gaseous V(OH) (name: hydroxovanadium) was studied in ωB97X-D3(BJ), where its q$_{Hirshfeld}$(V) equals 0.25 e, its Hirshfeld charge on the OH ligand equals -0.25 e, its Hirshfeld ρ$_{s}$(V) equals 3.96 and its Hirshfeld spin on the coordinated OH group equals 0.04.
Within ωB97X-D3(BJ), gaseous VMe3⁺ (quartet, rearranged, cation of: trimethylvanadium) is found to have a q$_{Hirshfeld}$(V) of 0.64 e and a Hirshfeld ρ$_{s}$(V) of 2.88.
Within ωB97X-D3(BJ), gaseous VCl3(NMe2) (name: trichloro(dimethylamido)vanadium) is found to have a q$_{Hirshfeld}$(V) of 0.35 e, a lowest Cl Hirshfeld atomic charge of -0.17 e, a most positive Hirshfeld charge on a single Cl atom of -0.15 e, a sum of Hirshfeld atomic charges in the dimethylamido ligand of 0.14 e, a Hirshfeld ρ$_{s}$(V) of 1.06 and a lowest Hirshfeld spin population on a single Cl atom of 0.02.
gaseous V(OH)3⁻ (quartet, anion of: trihydroxovanadium) was studied in ωB97X-D3(BJ), where its q$_{Hirshfeld}$(V) equals 0.13 e, its Hirshfeld charge per hydroxo ligand equals -0.38 e, its Hirshfeld ρ$_{s}$(V) equals 2.82 and its Hirshfeld spin population on each OH ligand equals 0.06.
Within ωB97X-D3(BJ), gaseous V(SH)2 (name: bis(sulfanyl)vanadium) is found to have a q$_{Hirshfeld}$(V) of 0.45 e, a stockholder (Hirshfeld) charge on each SH fragment of -0.23 e, a Hirshfeld ρ$_{s}$(V) of 2.94 and a Hirshfeld spin population on each sulfanyl ligand of 0.03.
gaseous VF3⁺ (doublet, cation of: vanadium trifluoride) was studied in ωB97X-D3(BJ), where its q$_{Hirshfeld}$(V) equals 1.15 e, its Hirshfeld charge on each F atom equals -0.05 e, its Hirshfeld ρ$_{s}$(V) equals 0.99 and its per-atom F Hirshfeld spin population equals 0.00.
gaseous VCl⁺ (quartet, cation of: vanadium monochloride) was studied in ωB97X-D3(BJ), where its q$_{Hirshfeld}$(V) equals 1.06 e, its q$_{Hirshfeld}$(Cl) equals -0.06 e, its Hirshfeld ρ$_{s}$(V) equals 2.96 and its Hirshfeld ρ$_{s}$(Cl) equals 0.04.
Within ωB97X-D3(BJ), gaseous VF3⁻ (quartet, anion of: vanadium trifluoride) is found to have a q$_{Hirshfeld}$(V) of 0.19 e, a Hirshfeld charge on each F atom of -0.40 e, a Hirshfeld ρ$_{s}$(V) of 2.86 and a per-atom F Hirshfeld spin population of 0.05.
Within ωB97X-D3(BJ), gaseous VF (name: vanadium monofluoride) is found to have a q$_{Hirshfeld}$(V) of 0.31 e, a q$_{Hirshfeld}$(F) of -0.31 e, a Hirshfeld ρ$_{s}$(V) of 3.96 and a Hirshfeld ρ$_{s}$(F) of 0.04.
Within ωB97X-D3(BJ), gaseous VS2⁺ (triplet, rearranged, cation of: vanadium disulfide) is found to have a q$_{Hirshfeld}$(V) of 0.77 e, a Hirshfeld charge on each S atom of 0.11 e, a Hirshfeld ρ$_{s}$(V) of 2.91 and a per-atom S Hirshfeld spin population of -0.46.
Within ωB97X-D3(BJ), gaseous VO(OiPr)3 (name: triisopropoxooxovanadium) is found to have a q$_{Hirshfeld}$(V) of 0.58 e, a Hirshfeld charge of the monatomic O ligand on the V center of -0.31 e and a Hirshfeld charge on each isopropoxo ligand of -0.09 e.
Within ωB97X-D3(BJ), gaseous V(CF3)Cl3⁺ (singlet, cation of: trichloro(trifluoromethyl)vanadium) is found to have a q$_{Hirshfeld}$(V) of 0.43 e, a q$_{Hirshfeld}$(CF3) of 0.17 e and a Hirshfeld charge on each Cl atom of 0.13 e.
gaseous VBr (name: vanadium monobromide) was studied in ωB97X-D3(BJ), where its q$_{Hirshfeld}$(V) equals 0.31 e, its q$_{Hirshfeld}$(Br) equals -0.31 e, its Hirshfeld ρ$_{s}$(V) equals 3.91 and its Hirshfeld ρ$_{s}$(Br) equals 0.09.
gaseous VCl3(NHMe) (name: trichloro(methylamido)vanadium) was studied in ωB97X-D3(BJ), where its q$_{Hirshfeld}$(V) equals 0.37 e, its Hirshfeld charge on each Cl atom equals -0.15 e, its Hirshfeld charge on the methylamido ligand equals 0.08 e, its Hirshfeld ρ$_{s}$(V) equals 1.01, its per-atom Cl Hirshfeld spin population equals 0.01 and its Hirshfeld spin population on the methylamido ligand equals -0.07.
gaseous VOF3 (name: trifluorooxovanadium) was studied in ωB97X-D3(BJ), where its q$_{Hirshfeld}$(V) equals 0.77 e, its q$_{Hirshfeld}$(O) equals -0.23 e and its Hirshfeld charge on each F atom equals -0.18 e.
Within ωB97X-D3(BJ), gaseous VO(OH)2⁻ (triplet, anion of: dihydroxooxovanadium) is found to have a q$_{Hirshfeld}$(V) of 0.25 e, a Hirshfeld charge of the monatomic O ligand on the V center of -0.54 e, a Hirshfeld charge per hydroxo ligand of -0.36 e, a Hirshfeld ρ$_{s}$(V) of 1.98, a Hirshfeld spin on the terminal O bound directly to the central V of -0.07 and a Hirshfeld spin population on each OH ligand of 0.05.
Within ωB97X-D3(BJ), gaseous VF3 (name: vanadium trifluoride) is found to have a q$_{Hirshfeld}$(V) of 0.72 e, a lowest F Hirshfeld atomic charge of -0.25 e, a most positive Hirshfeld charge on a single F atom of -0.23 e, a Hirshfeld ρ$_{s}$(V) of 1.92, a lowest Hirshfeld spin population on a single F atom of 0.00 and a highest Hirshfeld atomic spin density on any F atom of 0.04.
gaseous VBr3⁺ (doublet, cation of: vanadium tribromide) was studied in ωB97X-D3(BJ), where its q$_{Hirshfeld}$(V) equals 0.49 e, its Hirshfeld charge on each Br atom equals 0.17 e, its Hirshfeld ρ$_{s}$(V) equals 1.18 and its per-atom Br Hirshfeld spin population equals -0.06.
Within ωB97X-D3(BJ), gaseous VO(NH2)⁺ (doublet, cation of: amidooxovanadium) is found to have a q$_{Hirshfeld}$(V) of 1.07 e, a q$_{Hirshfeld}$(O) of -0.19 e, a Hirshfeld charge of the amido ligand of 0.12 e, a Hirshfeld ρ$_{s}$(V) of 1.16, a Hirshfeld ρ$_{s}$(O) of -0.08 and a Hirshfeld spin on NH2 of -0.08.
gaseous VO (name: vanadium monoxide) was studied in ωB97X-D3(BJ), where its q$_{Hirshfeld}$(V) equals 0.38 e, its q$_{Hirshfeld}$(O) equals -0.38 e, its Hirshfeld ρ$_{s}$(V) equals 3.15 and its Hirshfeld ρ$_{s}$(O) equals -0.15.
Within ωB97X-D3(BJ), gaseous V(NMe2)4⁺ (singlet, cation of: tetrakis(dimethylamido)vanadium) is found to have a q$_{Hirshfeld}$(V) of 0.50 e and a charge per NMe2 ligand (Hirshfeld) of 0.13 e.
gaseous V(OH)2⁺ (triplet, cation of: dihydroxovanadium) was studied in ωB97X-D3(BJ), where its q$_{Hirshfeld}$(V) equals 1.05 e, its Hirshfeld charge per hydroxo ligand equals -0.02 e, its Hirshfeld ρ$_{s}$(V) equals 2.09 and its Hirshfeld spin population on each OH ligand equals -0.04.
gaseous V(vinyl)Cl3⁻ (triplet, anion of: trichloro(vinyl)vanadium) was studied in ωB97X-D3(BJ), where its q$_{Hirshfeld}$(V) equals 0.25 e, its total Hirshfeld charge on the vinyl (C2H3) moiety equals -0.29 e, its Hirshfeld charge on each Cl atom equals -0.31 e, its Hirshfeld ρ$_{s}$(V) equals 1.84, its Hirshfeld spin population on the ethenyl ligand equals 0.02 and its per-atom Cl Hirshfeld spin population equals 0.05.
Within ωB97X-D3(BJ), gaseous VO(OH)3⁺ (doublet, cation of: trihydroxooxovanadium) is found to have a q$_{Hirshfeld}$(V) of 0.78 e, a Hirshfeld charge of the monatomic O ligand on the V center of -0.17 e, a minimum Hirshfeld fragment charge q(OH) of one hydroxo ligand of 0.02 e, a highest net Hirshfeld charge of any hydroxido ligand of 0.35 e, a Hirshfeld ρ$_{s}$(V) of -0.05 and a Hirshfeld spin on the terminal O bound directly to the central V of 0.10.